crystal; case; method; remark; infrared intensity (per cell, field normal to the surface) [km/mol]
OH-terminated amorphous SiO2 (4.1 OH nm⁻²); "band of the bend of OH bonded to Si (mixed with the motion of the slab's own bonds; the 3rd highest in wavenumber of 3 such; one mode per cell) at the reacting site before the step O-H* + Si(nPr)(OMe)3 → O-Si(OMe)3* + C3H8, 1.5 nm² per periodic cell"; rev-vdW-DF2; "not checked against measurements; one small patch, and a learned potential made the glass; less sure, as it couples to atoms that were held"; 15
bare Si(001)-2×1; band of the Si-H stretch of SiH bonded to B, two Si and Sn (one mode per cell) at the reacting site after the step BH3(g) → BH2* + H* (at the two atoms of one dimer (bare Si and bare Sn)), 2.4 nm² per periodic cell; GGA-PBEsol; "not checked against measurements; the product may have lower forms"; 3.5
OH-terminated amorphous InGaZnO4 (6.9 OH nm⁻²); "band of the skeletal bend at Si bonded to Cl, two O and Si (mixed with the symmetric Si-Cl stretch of Cl bonded to Si; one mode per cell) at the reacting site after the step O-Si(SiCl3)Cl2* + H2O → O-Si(SiCl3)Cl(OH)* + HCl (earlier: Si2Cl6 binds at O-H and loses Cl as HCl; SiCl3 = trichlorosilyl), 1.2 nm² per periodic cell"; rev-vdW-DF2; "not checked against measurements; one small patch, and a learned potential made the glass; the product may have lower forms"; 6.8
β-Si3N4(0001) with 6.0 NH2/nm² and 6.0 NH/nm²; band of the symmetric N-H stretch of weakly hydrogen-bonded NH2 bonded to Si (one mode per cell) at the reacting site after the step N-H* + Hf(NEtMe)4 → N-Hf(NEtMe)3* + HNEtMe, 1.5 nm² per periodic cell; rev-vdW-DF2; "not checked against measurements; the product may have lower forms"; 6.0
clean AlN(10-10) slab; "band of the torsion of CH3 bonded to N (mixed with the motion of the slab's own bonds; 5 modes per cell) at the reacting site after the step Hf(NMe2)4 → Hf(NMe2)3* + NMe2*, 0.9 nm² per periodic cell"; r²SCAN+rVV10; "not checked against measurements; the product may have lower forms; less sure, as it couples to atoms that were held"; 1.8
bare rhodium (111) substrate; "band of the up-and-down vibration of H bonded to three Rh (mixed with the in-plane vibration of H bonded to three Rh; one mode per cell) at the reacting site after the step SiH2Cl* → SiH2* + Cl* (earlier: SiH2Cl2 dissociates at its bond to Cl), 1.0 nm² per periodic cell"; rev-vdW-DF2; "not checked against measurements; the product may have lower forms"; 0.0
Ru(0001), with a quarter layer of O in hcp hollows (2×2); "band of the skeletal bend at N bonded to two C and two Ru (mixed with the antisymmetric Ru-N stretch of N bonded to two C and two Ru; the lower in wavenumber of 2 such; one mode per cell) at the reacting site after the step SiMe3(NMe2) → SiMe3* + NMe2*, 1.0 nm² cell"; GGA-PBEsol; "not checked against measurements; the product may have lower forms"; 0.0
otherwise hydrogen-terminated Ge(110) surface; band of the Ge-H stretch of GeH bonded to three Ge (one mode per cell) beside the reacting site before the step PH3(g) → PH2* + H* (at two bonded surface atoms (bare Ge and bare Ge)), 1.4 nm² per periodic cell; GGA-PBEsol; not checked against measurements; 14